Computed values

Calculations on In4 N1 P2 Sb1 in P3m1 with r²SCAN yield a lowest optical phonon at the zone centre (negative if imaginary) of 31.36 cm⁻¹.
Calculations on Bi2O2Te in I4/mmm (+1.6% biaxial strain in the (001) plane) with TPSS yield a volume of 21 Å³/atom.
Calculations on β-AgMgSb in P4/nmm with LDA yield a density of states within about 0.4 eV of the Fermi level of 0.344 states/eV per atom.
With evGW0@r2SCAN, we obtain for In1 N4 Sc2 Y1 in I4/mmm (uniaxial strain ε = +2% along [110]) a calculated smallest direct gap of 1.710 eV.
With PBEsol, we obtain for Be1 Cd4 Se2 Te3 in Imm2 an elastic Debye temperature of 189.3 K and a hole mass (harmonic mean over directions) of 0.191 m_e.
With PBEsol, we obtain for Mg2 O7 Si2 Sr1 in Imm2 a shear modulus (Hill average) of 68.98 GPa, a Young's modulus (Hill average) of 176.8 GPa, a Poisson's ratio (Hill average) of 0.281, a longitudinal speed of sound in a polycrystal of 7.660 km/s and a transverse speed of sound in a polycrystal of 4.227 km/s.
With HSE06, we obtain for Ba3 S1 Se2 in P-3m1 (in the Pb3SSe2 lattice) a calculated band gap of 2.4 eV.
With HSE12s, we obtain for Al4 Ga3 In1 La2 in Amm2 (uniaxial strain ε = +0.8% along [001]) a volume of 21 Å³/atom.
Calculations on Au1 Cu3 Sc1 Sn1 in R3m with r²SCAN yield a calculated band gap of 0.0 eV.
Calculations on Al2 Se1 Sn1 in I-42d (ε_biax = +1% in the (110) plane) with M08-SO yield a calculated band gap of 3.2 eV.
With PET-OMat-S (machine-learned potential), we obtain for Ga3 Pd2 Sr1 in P6/mmm a bulk modulus of 81 GPa.
With SevenNet-0 (machine-learned potential), we obtain for Al3 Cu1 Ir1 Mo1 in P2/m a bulk modulus of 128 GPa.
Calculations on Au1 Mo1 V2 in P4/mmm with AM05 yield a volume of 15 Å³/atom.
With r²SCAN, we obtain for As1 Hg1 Mg1 P3 Sn2 in P1 an electron effective mass of 0.07 m_e.
In the lab, unstrained HfO2 (phase not stated) shows a band gap of 5.8 eV (approximate value). Calculations on tetragonal HfO2 (ε_biax = +2.4% in the (100) plane, all other strains zero) with HSE06 yield a calculated band gap of 6.3 eV.
With PET-MAD-S 1.6 (machine-learned potential), we obtain for Ag2 Al2 La1 in I4/mmm (ε_biax = -1.5% in the (110) plane) (remark: doubtful: it relaxed to a cell whose proportions differ from the given one's by over 8%) a lowest optical phonon at the zone centre (negative if imaginary) of 76.48 cm⁻¹.
Calculations on In2 O1 Sc4 in I4/mmm with PBEsol yield a volume of 20 Å³/atom.
Calculations on Ga2 N4 Sc1 Y1 in P4/mmm with rVV10 yield a density of states within about 0.2 eV of the Fermi level of 0.132 states/eV per atom.
Calculations on K2AuCuSe2 in C2/m with DD-r2SCANH yield a calculated band gap of 2.9 eV.
Calculations on AuInPd2 in P4/mmm with N12 yield a lowest optical phonon at the zone centre (negative if imaginary) of 114.0 cm⁻¹.
With LDA, we obtain for As1 B2 P1 in P-4m2 (at p = 16 GPa) a calculated band gap of 0.8 eV.
Calculations on BaSr5Zr6O18 in P-6m2 with N12-SX yield a calculated band gap of 5.1 eV.
With vdW-DF-cx, we obtain for Cs1 F6 Os1 in R-3 (uniaxial strain ε = +1.5% along [1-100]) a magnetic moment of 0.4 μB/atom.
With rVV10, we obtain for NbPd2 in Immm a density of states within about 0.2 eV of the Fermi level of 0.664 states/eV per atom and a mean Fermi velocity of 5.063 10⁵ m/s.